[ωB97M-V//ωB97X-D3(BJ)] appearance of S⁺ from gaseous OsS2 under electron impact (co-products: OsS + 2 e⁻) (remark: not checked against measurements): thermodynamic threshold (T = 0 K) = 15.01 eV
[PBE0-D3(BJ)//ωB97X-D3(BJ)] the gas-phase ion-pair formation e⁻ + CF3OCHF2 → CHF2OCF2⁺ + F⁻ + e⁻, parent molecule: difluoromethyl trifluoromethyl ether (remark: not checked against measurements): thermodynamic threshold (T = 0 K) = 9.90 eV